Calculated properties

Calculations on the reaction butanal → C4H8O(CH3)* (in which the surface's Si-C bond parts, with what it took from the surface in brackets) on methylated a-SiO2 (SiOCH model) with 2.8 Si-CH3 and 1.4 OH per nm² (surface cell area 1.45 nm², p = 10 Pa) with transition-state theory on ωB97M-V//r2SCAN+rVV10 (remark: r2SCAN+rVV10 missed its lab check on sticking probabilities; one patch of a glass that a learned potential made; the slab may have a lower form; with estimated vibrations) yield a decadic logarithm of the rate coefficient in s⁻¹ for reaction out of the adsorbed state at 250 °C of -15.2.
Calculations on the reaction [C4H10N]H* + Hf(NMe2)4 → [C4H10N]Hf(NMe2)3* + HNMe2 (Hf(NMe2)4 = tetrakis(dimethylamido)hafnium) at a full inhibitor layer of butylamine (bound by BuNH2 → C4H11N*; 1.7 per nm²), less one molecule per cell, on amorphous Si3N4, surface groups: 4.3 NH2/nm² + 4.3 NH/nm² (surface cell area 1.16 nm², p = 10 Pa) with transition-state theory on rev-vdW-DF2//r2SCAN+rVV10 (remark: not checked against measurements; its edge-sharing tetrahedra may be unusually reactive; one patch of a glass that a learned potential made; the slab has a lower form; with estimated vibrations) yield a decadic logarithm of the rate coefficient in s⁻¹ for reaction out of the adsorbed state at 250 °C of 6.4.
With transition-state theory on HSE06-D3(BJ)//r2SCAN+rVV10, we obtain for the reaction MoO2Cl* + H2 → MoHOCl(OH)* on amorphous HfO2 with 6.7 OH per nm², carrying the product of O-H* + MoO2Cl2 → O-MoO2Cl* + HCl (1.19 nm² cell, gas at 10 Pa) (remark: not checked against measurements; a lower path may exist; one patch of a glass that a learned potential made; with estimated vibrations) a decadic logarithm of the rate coefficient in s⁻¹ for reaction out of the adsorbed state at 250 °C of -3.7.
With transition-state theory on optB88-vdW//r2SCAN+rVV10, we obtain for the reaction [C8H10N]* + Hf(NMe2)4 → NMe2* + [C8H10N]Hf(NMe2)3* (Hf(NMe2)4 = tetrakis(dimethylamido)hafnium) at a full inhibitor layer of N,N-dimethylaniline (bound by PhNMe2 → C8H10N* + ½ H2; 1.9 per nm²) on clean Ru(0001) surface (surface cell area 1.57 nm², p = 10 Pa) (remark: not checked against measurements; a structure isn't fully relaxed; from a constrained structure, not a true saddle; with estimated vibrations) a decadic logarithm of the rate coefficient in s⁻¹ for reaction out of the adsorbed state at 250 °C of -32.7.
With transition-state theory on HSE06-D3(BJ)//r2SCAN+rVV10, we obtain for the reaction O-[C3H9Si]* + MoOCl4 → O-MoOCl3* + [C3H9Si]Cl at a full inhibitor layer of (dimethylamino)trimethylsilane (bound by SiMe3(NMe2) + H* → SiC3H9* + C2H7N; 2.7 per nm²), less one molecule per cell, on a-Al2O3 (7.2 OH/nm²) (surface cell area 1.11 nm², p = 10 Pa) (remark: not checked against measurements; one patch of a glass that a learned potential made; the slab has a lower form; with estimated vibrations) a decadic logarithm of the rate coefficient in s⁻¹ for reaction out of the adsorbed state at 400 °C of 4.4.